Calculated properties

Q: What does HSE06 give for Ag2 Ba2 S2 Se1 (C2/m)?
A: The length of lattice vector a is 15.07 Å, the lattice parameter b is 4.454 Å, the unit-cell parameter c is 6.308 Å, the density ρ is 5.175 g cm⁻³, the mean distance to the closest neighbouring atom is 2.730 Å and the conventional-cell β is 106.3 degrees.

Task: estimate the r2SCAN result for Al2 Eu1 Ni1 Zn1 (Fmm2).
Answer: net spin moment 1.39 Bohr magnetons per atom

Task: estimate the PBEsol result for Nb2 Ni1 Ru1 (P4/mmm) (remark: without LO-TO splitting).
Answer: maximum zone-center phonon frequency (no LO-TO splitting) 258 cm⁻¹

Task: estimate the r2SCAN+rVV10 result for Fe5 Mn3 (R32).
Answer: DOS within ~0.2 eV of EF 0.663 states/eV per atom, near-EF spin polarization -52.45 % and maximum spin magnetic moment on a single atom 3.471 μ_B

Q: What does PBEsol give for ordered Ga0.625In0.375N (P3m1)?
A: The theoretical band gap is 0.34 eV.

Q: What does HSE06 give for Hf1 O2 (Pa-3)?
A: The theoretical direct gap Eg,dir is 6.155 eV.
In the lab, Hf1 O2 (phase not stated) shows a smallest direct gap of 5.9 eV.

Q: What does SevenNet-l3i5 (machine-learned potential) give for La1 Rh2 Ti1 Zn1 (I-4m2)?
A: The elastic constant C44 is 17.07 GPa, the Poisson's ratio from the Hill-averaged bulk and shear moduli is 0.426, the longitudinal sound velocity vl (polycrystalline) is 4.372 km/s, the polycrystalline transverse sound velocity is 1.565 km/s and the Debye characteristic temperature from elastic data is 197.7 K.

Task: estimate the PET-OMAD-S (machine-learned potential) result for InGaSeS (Pm).
Answer: mean atomic volume 28.2 Å^3/atom

Q: What does r2SCAN give for Ag1 Sr2 Zn1 (Fm-3m)?
A: The length of lattice vector a is 7.783 Å, the density ρ is 4.911 g cm⁻³ and the mean distance to the closest neighbouring atom is 3.370 Å.

Task: estimate the HSEsol result for Ag1 Hf1 Pd1 (P4/nmm).
Answer: DOS within ~0.2 eV of EF 0.337 states/eV per atom

Task: estimate the PBEsol result for Hg1 Se3 Zn2 (C2) (remark: without LO-TO splitting).
Answer: maximum zone-center phonon frequency (no LO-TO splitting) 229 cm⁻¹

Task: estimate the PET-OMat-S (machine-learned potential) result for Al2 As1 In3 N4 (R3m).
Answer: arithmetic mean of the Voigt and Reuss shear moduli 44.99 GPa, polycrystalline Young's modulus (Hill) 118.6 GPa, elastic constant C11 169.6 GPa, elastic constant C12 78.02 GPa, elastic constant C13 64.91 GPa and elastic constant C33 227.5 GPa